Hf2ZrNbN4 (Pmm2, #25), neutral Hf vacancy (site 1 of 2), supercell of 32 atoms by r²SCAN → mean radial displacement of the defect's first coordination shell (positive outward) 0.054 angstrom, maximum host-atom displacement 0.125 angstrom
KAg2SbSe4 (I-42m, #121), neutral Se vacancy, supercell of 32 atoms by r²SCAN → mean radial displacement of the defect's first coordination shell (positive outward) 0.163 angstrom, maximum host-atom displacement 0.582 angstrom
MgZnGa4O8 (C2/m, #12), neutral O vacancy (next to 3 Ga and 1 Zn), supercell of 28 atoms by r²SCAN → mean radial displacement of the defect's first coordination shell (positive outward) -0.048 angstrom, maximum host-atom displacement 0.232 angstrom
ordered Ta0.5Nb0.5O2 (I4_1, #80), neutral O vacancy (site 2 of 4), supercell of 24 atoms by HSE06 → mean radial displacement of the defect's first coordination shell (positive outward) -0.048 angstrom, maximum host-atom displacement 0.450 angstrom
Ta2NbN3 (P63/mmc), neutral Ta vacancy, 48-atom cell by r²SCAN → mean radial displacement of the defect's first coordination shell (positive outward) 0.029 angstrom, maximum host-atom displacement 0.187 angstrom
Ba3ScZr2O9 (P-3m1, #164), neutral O vacancy (next to 1 Sc and 1 Zr), supercell of 30 atoms by PBEsol → mean radial displacement of the defect's first coordination shell (positive outward) 0.190 angstrom, maximum host-atom displacement 0.343 angstrom
ScZrZn2 (Fm-3m, #225), neutral Zn on the Sc site, supercell of 32 atoms by r²SCAN → mean radial displacement of the defect's first coordination shell (positive outward) -0.011 angstrom, maximum host-atom displacement 0.116 angstrom
SrCo3B2 (P6/mmm, #191), neutral Sr vacancy, supercell of 36 atoms by r²SCAN → mean radial displacement of the defect's first coordination shell (positive outward) -0.048 angstrom, maximum host-atom displacement 0.664 angstrom